Computed values

| formula | theory | remark | log10 of the high-pressure-limit rate constant in s⁻¹ at 200 °C | log10 of the high-pressure-limit rate constant in s⁻¹ at 300 °C | log10 of the high-pressure-limit rate constant in s⁻¹ at 400 °C |
|---|---|---|---|---|---|
| gas-phase reaction SbH2(NiPr2) → SbH2(NHiPr) + propene | transition-state theory on PBE0-D3(BJ) | not checked against measurements | -14.8 | -9.9 | -6.5 |